Calculated properties

Crystal, System, Functional, Remark, Result
pristine Cu(111), "reaction HfCp2Me2 → HfC11H13* + CH3* (HfCp2Me2 = bis(cyclopentadienyl)dimethylhafnium) at a full inhibitor layer of 3-hexyne (bound by hexyne → C6H9* + ½ H2; 2.7 per nm²), simulation cell cross-section 1.48 nm²", optB88-vdW//r2SCAN+rVV10, "not checked against measurements; a higher saddle may lie on the way; a surface atom is drawn up, over an unknown barrier; an unconfirmed saddle", "ΔE_TS (vs. separated reactants) 2.86 eV; activation barrier from the adsorbed state 3.60 eV; ΔE_TS, inhibited minus uninhibited surface, each at its best site 2.90 eV"
"HfO₂ (amorphous, 6.7 surface F per nm²)", "MoO2Cl2 adsorbed, simulation cell cross-section 1.19 nm²", rev-vdW-DF2//r2SCAN+rVV10, not checked against measurements; includes a rearrangement of the surface; one patch of a glass that a learned potential made; the slab has a lower form, molecular ΔE_ads (negative for binding) -1.14 eV
pristine Ru(0001), "reaction HfCl4 → HfCl3* + Cl* at a full inhibitor layer of butylsilane (bound by SiH3(nBu) → SiC4H10* + H2; 6.3 per nm²), less one molecule per cell,, simulation cell cross-section 1.57 nm²", r2SCAN+rVV10, "the inhibitors move aside, over an unknown barrier; the reference layer relaxed to a lower form", Bader charge on the reacting Hf atom in the transition state 2.09 e; Bader charge on the reacting Cl atom in the transition state -0.55 e
non-crystalline SiO₂ with 4.1 surface OH groups per square nanometer, "reaction [C2H3O2]* + CoCp(CO)2 → [C2H3O2]Co(C5H5)(CO)* + CO (CoCp(CO)2 = dicarbonyl(cyclopentadienyl)cobalt) at a full inhibitor layer of acetic acid (bound by AcOH + OH* → C2H3O2* + H2O; 3.4 per nm²), A = 1.45 nm², P = 10 Pa", transition-state theory on optB88-vdW//r2SCAN+rVV10, not checked against measurements; an unconfirmed saddle; one patch of a glass that a learned potential made; the slab has a lower form; with estimated vibrations, "log10 of the net rate per site in s⁻¹ at 150 °C, ignoring competing reactions -14.7; log10 of the net rate per site in s⁻¹ at 250 °C, ignoring competing reactions -11.6; log10 of the net rate per site in s⁻¹ at 350 °C, ignoring competing reactions -9.6"
bare (100) face of TiN, "reaction [C3H3N2]* + Ru(EtCp)2 → EtCp* + [C3H3N2]Ru(EtCp)* (Ru(EtCp)2 = bis(ethylcyclopentadienyl)ruthenium) at a full inhibitor layer of imidazole (bound by imidazole → C3H3N2* + ½ H2; 3.9 per nm²), simulation cell cross-section 1.78 nm²", rev-vdW-DF2//r2SCAN+rVV10, "not checked against measurements; from a constrained structure, not a true saddle; other bonds change too", ΔE_TS (vs. separated reactants) 0.95 eV; activation barrier from the adsorbed state 1.78 eV
pristine W(110), "reaction Hf(MeCp)2Me2 → Hf(MeCp)Me2* + MeCp* (Hf(MeCp)2Me2 = dimethylbis(methylcyclopentadienyl)hafnium) at a full inhibitor layer of acetic acid (bound by AcOH → C2H3O2* + ½ H2; 7.4 per nm²), less one molecule per cell,, A = 1.48 nm², P = 10 Pa", transition-state theory on rev-vdW-DF2//r2SCAN+rVV10, "not checked against measurements; a surface atom is drawn up, over an unknown barrier; from a constrained structure, not a true saddle; its electronic state is in doubt; the final products' energy is unknown; the inhibitors move aside, over an unknown barrier; with estimated vibrations", "log10 of the net rate per site in s⁻¹ at 150 °C, ignoring competing reactions -76.4; log10 of the net rate per site in s⁻¹ at 250 °C, ignoring competing reactions -62.5; log10 of the net rate per site in s⁻¹ at 350 °C, ignoring competing reactions -52.9"